First-principles data

PBE0-D3(BJ)//ωB97X-D3(BJ) run on gas-phase dissociative ionization e⁻ + Co(CO)(NO)(NCMe) → Co(CO)(NCMe) + NO⁺ + 2 e⁻, NCMe: acetonitrile (remark: not checked against measurements; the double hybrid and the other functionals disagree) finished: thermochemical threshold energy at 0 K = 11.27 eV
ωB97X-D3(BJ) run on gaseous CrOF, name: fluorooxochromium finished: Hirshfeld charge on the Cr atom = 0.72 e, Hirshfeld charge on the O atom = -0.38 e, Hirshfeld charge on the F atom = -0.34 e, Hirshfeld spin population on the Cr atom = 3.17, Hirshfeld spin population on the O atom = -0.20, Hirshfeld spin population on the F atom = 0.03
DFT (r2SCAN) run on F interstitial in an amorphous In-Zn mixed oxide (In:Zn = 2:1 by moles of metal), site occupied as fluoride at defect charge -1, In cations 2.13, 2.23 and 2.44 Å from F, electron chemical potential at the CBM, ½F₂ reference state (remark: a learned potential made the glass; not checked against measurements; one site in one model) finished: formation energy (charge -1) = -3.09 eV
DFT (r2SCAN) run on MnP-type NiSi(010) with one adsorbed Al atom per cell, 114 Å² surface cell (remark: not checked against measurements) finished: fraction of reflected electrons that keep their in-plane wavevector = 0.53, fraction of electrons reflected into another band = 0.52
rev-vdW-DF2 run on breakdown of Al(CH₃)₂ already adsorbed on Al/Ir-terminated IrAl(110) into Al(CH₃)* and CH₃* (remark: this method puts whole depositions too far uphill) finished: reaction energy (each species adsorbed separately) = -0.39 eV
ωB97M-V without VV10//ωB97X-D3(BJ) run on gaseous TaCl5(NMe3), name: pentachloro(trimethylamine)tantalum (remark: not checked against measurements) finished: mean static electronic polarizability = 24.2 Å³
LAK + Boltzmann transport with a constant mean free path run on MgRh₆P₄ in P6̄m2, no. 187, cell and coordinates from the r²SCAN meta-GGA (remark: not checked against measurements) finished: transverse orbital magnetoresistance Δρ/ρ (averaged over three axes, with field times mean free path at 100 T nm) = 3.1 %, transverse orbital magnetoresistance Δρ/ρ (averaged over three axes, with field times mean free path at 1000 T nm) = 79 %, longitudinal orbital magnetoresistance Δρ/ρ (averaged over three axes, with field times mean free path at 100 T nm) = 1.8 %, longitudinal orbital magnetoresistance Δρ/ρ (averaged over three axes, with field times mean free path at 1000 T nm) = 26 %
B3LYP-D4/C-PCM with no outer waters run on [RuO(NH₃)(H₂O)₄]²⁺(aq), oct., spin mult. 3 finished: highest harmonic wavenumber = 3801 cm-1
r2SCAN+rVV10 run on wurtzite AlN with substitutional Mg (4.17% of cations) and substitutional O (4.17% of anions), fully relaxed, single Al₄₆Mg₂N₄₆O₂ SQS, single domain (remark: not checked against measurements) finished: elastic constant C11 = 394 GPa, elastic constant C12 = 139 GPa, elastic constant C13 = 108 GPa, elastic constant C33 = 364 GPa, elastic constant C44 = 118 GPa
binary-encounter-Bethe (BEB) theory on Hartree-Fock orbitals with an ωB97M-V threshold run on gaseous TeO(OH)2, name: dihydroxooxotellurium (remark: not checked against measurements) finished: peak total electron-impact ionization cross section = 8.53 Å², electron energy at the peak of the ionization cross section = 88 eV
LAK with a full core hole on r2SCAN geometries run on In-Ga-O in the amorphous phase (In:Ga at. ratio 1:1), O atom (neighbours Ga at 1.84 Å (which has 4 O), Ga at 2.01 Å (5 O), In at 2.08 Å (6 O); 2.77 Å from the defect) at an O vacancy (charge +2; the missing O was bonded to 2 In and 1 Ga; nearest metals In at 2.1 Å, In at 2.4 Å, Ga at 2.6 Å, Ga at 3.6 Å and In at 3.7 Å), smeared by 1 eV, energy axis anchored to the peak position measured for ZnO (remark: such values missed their lab check; a learned potential made the glass; includes a lasting rearrangement of the glass) finished: onset of the O K-edge absorption (where the cross-section reaches 0.25 Mb) = 531.88 eV, centroid of the O K-edge absorption (over 528 to 548 eV) = 538.84 eV, peak energy of the O K-edge absorption (1st of 3 peaks) = 534.4 eV, peak energy of the O K-edge absorption (2nd of 3 peaks) = 538.0 eV, peak energy of the O K-edge absorption (3rd of 3 peaks) = 546.4 eV
r2SCAN-D4//PBE0-D3(BJ) run on gas-phase reaction Ti(NHEt)(NMe2)3 → Ti(NH2)(NMe2)3 + C2H4 (remark: not checked against measurements) finished: activation enthalpy at 298 K (one step) = 256.6 kJ/mol